Calculated properties

| Compound | Space group | Case | Functional | Mean atomic volume [Å^3/atom] |
|---|---|---|---|---|
| tetragonal LaYIn2O6 | P4/mmm | at 1.5 GPa | PBEsol | 13.6 |
| tetragonal ordered BaHf0.5Zr0.25Ti0.25O3 | I4mm | -1% uniaxial strain along [100] | PET-OMAD-S (machine-learned potential) | 13.9 |
| KRbAu2O4 | Amm2 | -3% biaxial strain in the (001) plane | PBEsol | 19.8 |
| monoclinic ordered Sn0.875Ge0.125 | Cm | - | MACE-MPA-0 (machine-learned potential) | 33.9 |
| monoclinic ordered LiGa0.5Al0.5O2 | Pc | - | PBEsol | 10.5 |
| tetragonal GeSb2Te4 (GST124) | I-4m2 | - | PBEsol | 30.7 |
| TiNb2TaC4 | P2/m | +1.2% uniaxial strain along [010] | PBEsol | 10.8 |
| Hf5As5O2 | C2/m | - | SevenNet-0 (machine-learned potential) | 17.7 |